Calculated properties

A neutral sodium-on-manganese antisite defect (Na_{Mn}) in SnMnNa2Se4 in P-4 (32-atom cell) was studied in r2SCAN+rVV10, where its total spin magnetic moment of the cell equals 4 Bohr magnetons and its highest spin moment of any atom equals 4.395 Bohr magnetons.